DFT results

## tetragonal Ga3BiTe2 (space group I4/mmm)
LAK results
volume: 27.7 Å³/atom

## cubic Hg4Se3S (space group P-43m)
PBEsol results
volume: 28.1 Å³/atom

## tetragonal Ag7Cu (space group I4/mmm)
vdW-DF3-opt2 results
volume: 16.5 Å³/atom

## tetragonal Cs2HI (space group P4/mbm), -0.5% equibiaxial strain in (001)
r²SCAN results
volume: 42.7 Å³/atom